Q: What does PET-MAD-S 1.6 (machine-learned potential) give for Ba4Ru4As3PF4 in I4mm?
A: The bulk modulus B is 69 GPa.

Q: What does PBEsol give for orthorhombic Hf3Pt2PdZnIn2 in Amm2, orthorhombic?
A: The bulk modulus B is 157 GPa.